Calculations on the (110) surface plane of V₃Mo₂Ru [P4/mmm, no. 123] (thickness t = 6.4 Å) with r²SCAN+SOC yield a WF of 4.75 eV.

With r2SCAN, we obtain for the (010) surface plane of HgSnS [P2₁/m, no. 11] (thickness t = 9.9 Å) (remark: doubtful: it includes the strain energy of another functional's geometry) a surface energy σ of 0.29 J/m².

Calculations on the (100) surface plane of CaPtCuGa₂ [P4/nmm, no. 129] (thickness t = 6.4 Å) with HSE06 (remark: doubtful) yield a DOS near EF (about ±0.2 eV) of 0.307 states/eV per atom.

Calculations on MgSc₂Hf [P4/mmm, no. 123] with r2SCAN yield an E_f of -0.03 eV/atom.

Calculations on a film, in (11-20) orientation, of NiF₃ (around 10 angstroms thick, outermost fluorine swapped out for hydrogen) with r2SCAN yield a WF of 6.49 eV.

Calculations on Re_Al in A15 V₃Al (1-in-8 replacement) with r²SCAN+D3(BJ)-ATM yield a substitution energy E_sub of -0.84 eV.

With r²SCAN+D3(BJ), we obtain for As_S (site 4 of 4) in TaSn₃S₈ [P-3m1, no. 164] (1-in-24 replacement) an a-axis length of 3.588 angstrom, a c-axis length of 23.85 angstrom, a ⟨dNN⟩ (dopant site, 3-fold coordination) of 2.670 angstrom and a volumetric strain based on volume per atom of 0.367 %.

Calculations on La4PSb2As [Cmmm] with r2SCAN yield a density of 5.845 g cm⁻³, an average nearest-neighbour interatomic distance of 3.167 angstrom, an a-axis length of 8.990 angstrom, a b-axis length of 12.73 angstrom, a c-axis length of 4.495 angstrom and a mean interatomic distance between arsenic and its 6 nearest neighbouring atoms of 3.203 angstrom.

Calculations on full-Heusler MnCo₂Al with rMS-RPBEl yield a DOS near EF (about ±0.4 eV) of 0.637 states/eV per atom, a spin polarization near EF of 61.01 % and a largest atomic spin magnetic moment of 2.736 μ_B.

With MACE-MPA-0 (machine-learned potential), we obtain for Ni₇Li₃Cu₂ [Pmm2, no. 25] a S-wave velocity of the polycrystalline material of 2.737 km s⁻¹ and an elastic-constant Debye temperature TD of 404.5 K.

With HSE06, we obtain for the (101) surface plane of FeIn₂Se₄ [I-42m, no. 121] (thickness t = 10.3 Å) a theoretical Eg of 1.63 eV.

With r2SCAN, we obtain for a neutral O interstitial in TiMo6Al [C2/m] (24-atom cell) a DOS near EF (about ±0.4 eV) of 0.613 states/eV per atom.

Calculations on a film, in (100) orientation, of TiPdNiAu (~8 Å thick) with LDA yield a WF of 4.81 eV.

With AM05, we obtain for the (110) surface of CaZnP [C2/m] (11.2 Å film) a WF of 3.13 eV.

Calculations on Sc_Pd⁰ in ScPdAuZn [F-43m, no. 216] (32-atom supercell) with LDA yield a DOS near EF (about ±0.4 eV) of 0.588 states/eV per atom.

Calculations on Mg₄SiGeO₈ [Pmc2₁, no. 26] with rigid-ion Morse (force field) yield a V/N of 10.9 Å^3/atom.

Calculations on GdYNb₂O₈ [I-4m2, no. 119] with PBEsol yield a density of 5.316 g cm⁻³, an average nearest-neighbour interatomic distance of 1.916 angstrom, an a-axis length of 7.266 angstrom, a c-axis length of 6.627 angstrom, a mean interatomic distance between gadolinium and its 8 nearest neighbouring atoms of 2.416 angstrom and a mean interatomic distance between yttrium and its 8 nearest neighbouring atoms of 2.394 angstrom.

Calculations on GaAl₃P₃Bi [R3m, no. 160] with vdW-DF2 yield an E_f of -0.49 eV/atom.

Calculations on V_La⁰ in SrLa₂RuO₆ [R-3, no. 148] (30-atom supercell) with PBEsol yield a net spin magnetisation per cell of 9 μ_B and a largest atomic spin magnetic moment of 1.672 μ_B.

With HISS, we obtain for the (100) surface of TiRh2Al [I4/mmm] (4.1 Å film) a theoretical Eg of 0.00 eV.

Calculations on CdZn₄O₅ [I-4, no. 82] with PBEsol (remark: doubtful: the gap is so narrow that the bands may be inverted) yield a conduction-band effective mass of 0.06 m₀.

With r²SCAN+D3(BJ)-ATM, we obtain for BaBi₄O₆Br₂ [I4/mmm, no. 139] (remark: doubtful) a DOS near EF (about ±0.4 eV) of 0.137 states/eV per atom.

With SOGGA, we obtain for Hf₃Ti₃Si₄ [Amm2, no. 38] an E_f of -0.88 eV/atom.

Calculations on Pd6Ga6Al2Cd [R-3] with MACE-MPA-0 (machine-learned potential) yield a V/N of 17.1 Å^3/atom.